DFT-r2SCAN gives Y$_4$CSe (C2/c) an avg. Bader charge (Y) of 1.06 e, an avg. Bader charge (C) of -2.55 e and an avg. Bader charge (Se) of -1.70 e. DFT-r2SCAN gives NbRhP$_2$ (Pnma) an avg. Bader charge (Nb) of 1.40 e, an avg. Bader charge (Rh) of -0.20 e and an avg. Bader charge (P) of -0.60 e. r2SCAN+rVV10 predicts that CsAgZnS$_2$ (Cmme) has an avg. Bader charge (Cs) of 0.82 e, an avg. Bader charge (Ag) of 0.27 e, an avg. Bader charge (Zn) of 0.92 e and an avg. Bader charge (S) of -1.00 e. r2SCAN+rVV10 gives AgCuInGaSe$_4$ (I$\bar{4}$) an avg. Bader charge (Ag) of 0.31 e, an avg. Bader charge (Cu) of 0.43 e, an avg. Bader charge (In) of 1.13 e, an avg. Bader charge (Ga) of 1.07 e and an avg. Bader charge (Se) of -0.73 e. r2SCAN+U gives Ca$_3$Mn$_2$Ge$_3$O$_{12}$ (calcium manganese germanium garnet) (I4$_1$/a) an avg. Bader charge (Ca) of 1.62 e, an avg. Bader charge (Mn) of 1.90 e, an avg. Bader charge (Ge) of 2.42 e and an avg. Bader charge (O) of -1.33 e. r2SCAN+rVV10 predicts that epsilon-molybdic anhydride has an avg. Bader charge (Mo) of 2.81 e and an avg. Bader charge (O) of -0.94 e. r2SCAN+rVV10 predicts that Ta3Br7 (Cmce) has an avg. Bader charge (Ta) of 1.27 e and an avg. Bader charge (Br) of -0.54 e. DFT-r2SCAN gives Sc$_4$Ta$_2$Ga$_3$C$_3$ (C2/c) an avg. Bader charge (Sc) of 1.62 e, an avg. Bader charge (Ta) of 1.44 e, an avg. Bader charge (Ga) of -1.04 e and an avg. Bader charge (C) of -2.09 e. r2SCAN+rVV10 gives NbSe$_3$ (niobium triselenide) (P2$_1$/m) an avg. Bader charge (Nb) of 1.66 e and an avg. Bader charge (Se) of -0.55 e. DFT-r2SCAN gives TiNiPdPt (I$\bar{4}$m2) an avg. Bader charge (Ti) of 1.57 e, an avg. Bader charge (Ni) of -0.07 e, an avg. Bader charge (Pd) of -0.53 e and an avg. Bader charge (Pt) of -0.97 e. DFT-r2SCAN predicts that Sc$_2$Zr$_4$N$_3$S$_3$ (C2/c) has an avg. Bader charge (Sc) of 1.67 e, an avg. Bader charge (Zr) of 1.74 e, an avg. Bader charge (N) of -1.99 e and an avg. Bader charge (S) of -1.44 e. r2SCAN+rVV10 gives LaRhBi$_2$ (P4/nmm) an avg. Bader charge (La) of 1.48 e, an avg. Bader charge (Rh) of -0.71 e and an avg. Bader charge (Bi) of -0.39 e. DFT-r2SCAN gives MgZr$_4$O$_9$ (C2/m) an avg. Bader charge (Mg) of 1.75 e, an avg. Bader charge (Zr) of 2.67 e and an avg. Bader charge (O) of -1.38 e. DFT-r2SCAN predicts that ZrZn3 (Pmmn) has an avg. Bader charge (Zr) of 1.46 e and an avg. Bader charge (Zn) of -0.49 e. DFT-r2SCAN predicts that Hf$_2$CBi (P6$_3$/mmc) has an avg. Bader charge (Hf) of 1.64 e, an avg. Bader charge (C) of -2.32 e and an avg. Bader charge (Bi) of -0.97 e. DFT-r2SCAN predicts that Ti$_4$C$_2$PS (P$\bar{6}$m2) has an avg. Bader charge (Ti) of 1.65 e, an avg. Bader charge (C) of -1.99 e, an avg. Bader charge (P) of -1.33 e and an avg. Bader charge (S) of -1.29 e. r2SCAN+U+rVV10 predicts that RbTlCuCl$_5$ (C2/c) has an avg. Bader charge (Rb) of 0.88 e, an avg. Bader charge (Tl) of 1.34 e, an avg. Bader charge (Cu) of 0.71 e and an avg. Bader charge (Cl) of -0.58 e. r2SCAN+U+rVV10 gives Co$_9$FeO$_{20}$ (P$\bar{1}$) an avg. Bader charge (Co) of 1.68 e, an avg. Bader charge (Fe) of 1.97 e and an avg. Bader charge (O) of -0.85 e. DFT-r2SCAN predicts that Ti$_6$AuC$_4$ (Cmcm) has an avg. Bader charge (Ti) of 1.61 e, an avg. Bader charge (Au) of -1.85 e and an avg. Bader charge (C) of -1.95 e. DFT-r2SCAN predicts that FeRuAl2 (P2/m) has an avg. Bader charge (Fe) of -1.01 e, an avg. Bader charge (Ru) of -2.64 e and an avg. Bader charge (Al) of 1.82 e. DFT-r2SCAN predicts that CoIr (C2/m) has an avg. Bader charge (Co) of 0.43 e and an avg. Bader charge (Ir) of -0.43 e. DFT-r2SCAN predicts that HfTaMo (Imma) has an avg. Bader charge (Hf) of 1.29 e, an avg. Bader charge (Ta) of -0.27 e and an avg. Bader charge (Mo) of -1.02 e. DFT-r2SCAN predicts that Ag$_2$CrO$_5$ (C2/c) has an avg. Bader charge (Ag) of 1.07 e, an avg. Bader charge (Cr) of 2.18 e and an avg. Bader charge (O) of -0.87 e. r2SCAN+U+rVV10 gives NiFe$_2$I$_6$Br$_2$ (P$\bar{3}$) an avg. Bader charge (Ni) of 0.78 e, an avg. Bader charge (Fe) of 1.21 e, an avg. Bader charge (I) of -0.38 e and an avg. Bader charge (Br) of -0.47 e.